Computed values

Task: estimate the PET-OMAD-S (machine-learned potential) result for SnPbGe₃Si₃ [Pm] ((001) biaxial strain, ε = -1%).
Answer: V/N 24 Å³ per atom

Q: What does optB88-vdW give for titanium diselenide [P6₃mc] ((0001) biaxial strain, ε = -1.6%)?
A: The density of states within about 0.2 eV of the Fermi energy is 0.327 states/eV per atom, the E_strain is 5.112 meV atom⁻¹ and the half-trace of the in-plane stress tensor (compression negative) is -2.103 GPa.

Task: estimate the PET-OMAD-S+D3(BJ) (machine-learned potential) result for cesium tin trichloride [Pnma].
Answer: modulus of rigidity (Hill average) 10.16 GPa, Hill-averaged Young's modulus 26.27 GPa, Γ-point frequency of the computational cell's topmost phonon branch 275.4 cm-1, Poisson's ratio ν_H in the Hill approximation 0.293, polycrystalline longitudinal sound velocity 2.910 km s⁻¹ and transverse wave speed c_T in a polycrystalline solid 1.574 km s⁻¹

Q: What does rev-vdW-DF2 give for GaAl₆P₄As₃ [R3m]?
A: The hole effective mass m_h* harmonically averaged over directions is 0.337 m_e.

Task: estimate the PET-OMat-S (machine-learned potential) result for SrAg₃Ga [I4mm].
Answer: stiffness matrix element C44 14.37 GPa, Poisson's ratio ν_H in the Hill approximation 0.407, polycrystalline longitudinal sound velocity 3.141 km s⁻¹, transverse wave speed c_T in a polycrystalline solid 1.243 km s⁻¹ and elastic Debye temperature θ_D 146.6 K

Task: estimate the rSCAN result for RbGaTe₂ [I4/mcm].
Answer: V/N 35 Å³ per atom

Task: estimate the SevenNet-l3i5 (machine-learned potential) result for ordered Mg₀.₅Zn₀.₂₅Cd₀.₂₅Te [Pm] (under biaxial strain of +2.4% in the (001) plane, other dimensions fixed).
Answer: E_strain 9.108 meV atom⁻¹ and half-trace of the in-plane stress tensor (compression negative) 1.704 GPa

Task: estimate the DFT-HSE06 result for Hf₂Ti₂CN [Cmmm].
Answer: V/N 14 Å³ per atom

Q: What does SevenNet-0 (machine-learned potential) give for Ca2SnSe4 [Pbam]?
A: The formation energy is -1.3 eV atom⁻¹.

Q: What does r²SCAN+rVV10 give for HgZn₅Te₆ [P3m1] (remark: doubtful: it includes the strain energy of another functional's geometry)?
A: The formation energy is -0.5 eV atom⁻¹.

Q: What does rVV10 give for GaBi₃Se₃Te₃ [Pm] (remark: without LO-TO splitting)?
A: The maximum zone-center phonon frequency (no LO-TO splitting) is 187 cm-1.

Q: What does MACE-MPA-0 (machine-learned potential) give for NaAlS2 [I-4m2]?
A: The V/N is 21 Å³ per atom.

Task: estimate the SevenNet-0+D3(BJ) (machine-learned potential) result for CsRbLiSb [P21/m] (remark: doubtful: it relaxed to a cell whose proportions differ from the given one's by over 8%).
Answer: bulk modulus B 11 GPa

Task: estimate the DFT-r2SCAN result for In₃Ga₂AlP₆ [P4̄m2].
Answer: calculated electronic band gap 1.6 eV

Q: What does sX-LDA give for ordered In₀.₆Al₀.₄As [Imm2] (with the lattice vectors of In₃Al₂P₅)?
A: The calculated electronic band gap is 1.6 eV.

Task: estimate the DFT-HSE06 result for calcium orthostannate [Pbam] (under biaxial strain of +3% in the (001) plane, other dimensions fixed).
Answer: average nearest-neighbour interatomic distance 2.178 Å, shortest Ca–neighbor distance in the first coordination shell 2.391 Å and maximum first-shell Ca–neighbour separation r_max 2.844 Å